{"formula": "Ca3Lu2O12Sn3", "sg": "Ia-3d, no. 230", "xc": "DFT-r2SCAN", "volume [Å³/atom]": 14}